vapor-phase oxidative addition (OA) step Ru(CO)4 + SiH2Cl2 → Ru(SiH2Cl)Cl(CO)4; ωB97X-D3(BJ); Hirshfeld charge on the Ru in the product 0.22 e
monoclinic zirconium dioxide (P21/c), O vacancy, charge -1, spin 1/2, on the O site with 4 Zr at a mean 2.21 Å, about C1 symmetry, nucleus: Zr with 6 O at 2.03 to 2.32 Å, 3.31 Å from the atom with the most spin; DD-PBE0 on HSE06 geometries; net spin on the atom (in its Voronoi cell) 0.087 electrons
reaction [Ru(NH3)2(H2O)4]²⁺ ⇌ [Ru(NH3)2(OH)(H2O)3]⁺ + H⁺ in aqueous solution; PBE0-D3(BJ)/SMD//B3LYP-D4 with no outer waters and a literature proton hydration energy (remark: the same calculation in ωB97M-V/SMD missed its lab check; the method's mean absolute error on like measurements is 4.1 log units); pKa at 25 °C 12.8
reaction Al(N(CH3)2)3* + ScCp2Cl* → Al(N(CH3)2)3Cl* + ScCp2* on Al/Sc-terminated Al3Sc(111); r2SCAN+rVV10//rev-vdW-DF2 (remark: the same calculation in rev-vdW-DF2 missed its lab check); activation barrier from the separately adsorbed reactants 1.32 eV
O2 on the γ-TiAl(110) surface terminated by Al; detailed balance with unit sticking on RPBE//rev-vdW-DF2 (remark: the same calculation in rev-vdW-DF2 missed its lab check on binding energies; a stray imaginary mode, so a lower structure may lie near; some starts fell apart, so it may be short-lived); log10 of the desorption rate constant in s⁻¹ (200 °C) 0.2; log10 of the desorption rate constant in s⁻¹ (300 °C) 2.8; log10 of the desorption rate constant in s⁻¹ (400 °C) 4.7
gas-phase reaction Mg(NEt2)2 + H2O → Mg(NEt2)(OH) + HNEt2; ωB97M-V//PBE0-D3(BJ) (remark: not checked against measurements); reaction enthalpy at 298 K -55.2 kJ/mol; Gibbs energy of reaction at 298 K and 1 bar -69 kJ/mol; Gibbs energy of reaction at 500 K and 1 bar -80 kJ/mol; Gibbs energy of reaction at 700 K and 1 bar -92 kJ/mol
M-phase (P21/c) Hf0.5Zr0.5O2 (010) film with 6 layers of metal ions and vacuum on both sides, cations ordered in alternating Hf and Zr planes, 3 H2O per surface, in-plane cell area 27 Å²; r2SCAN+rVV10 (remark: not checked against measurements; some molecules are loosely bound and turn easily; sensitive to the arrangement of H; the k-mesh can miss a band edge); ionisation energy (face with the higher vacuum level) 5.86 eV; ionisation energy (face with the lower vacuum level) 5.79 eV; electron affinity (face with the higher vacuum level) 1.44 eV; electron affinity (face with the lower vacuum level) 1.37 eV; calculated band gap (counting any surface states) 4.42 eV
bare NiAl (110) substrate, intact adsorbed BH3, adsorbate coverage of 1.08 per nm²; r2SCAN on r2SCAN+rVV10 geometries; work function with the adsorbate 4.84 eV
BH2 adsorbed on Mo(110) precovered with 8.9 Cl per nm², 1.12 nm² cell; rev-vdW-DF2 (remark: the layer rearranges into a higher form than its reference, and a lower one may exist); net Bader charge on the adsorbate -0.63 e; work function change on adsorption -0.01 eV; highest harmonic wavenumber of the adsorbate 2502 cm-1
amorphous 2:1:1 indium-gallium-zinc oxide, O atom (bonded to 2 In, 1 Ga and 1 Zn; to 1 In, 1 Ga and 1 Zn without the defect; 3.88 Å from the defect) at interstitial H (charge -1; as H on metal; nearest metals In at 1.8 Å, Ga at 2.4 Å, In at 2.6 Å, In at 3.2 Å and Zn at 3.4 Å); r2SCAN (remark: such values missed their lab check; a learned potential made the glass; usually not the lowest form at this charge; includes a lasting rearrangement of the glass); quadrupole coupling C_Q of ¹⁷O 1.75 MHz; field-gradient asymmetry η 0.71
the gas-phase dissociation ZrCpMe2 → ZrMe2 + Cp; r2SCAN-D4//ωB97X-D3(BJ) (remark: not checked against measurements; a ground state's spin is unsure); bond dissociation energy at 0 K 4.30 eV
Ta in place of Al at the 180° domain wall on (10-10) in wurtzite AlN, the zigzag inversion boundary IDB*, charge +2, one defect per 185 Å² of wall; PBEsol on r2SCAN+rVV10 geometries (remark: not checked against measurements; uncorrected for its images' field, which can attract the wall); binding energy to the wall (positive if they attract) 0.115 eV; size of its energy difference between the two domains 0.000 eV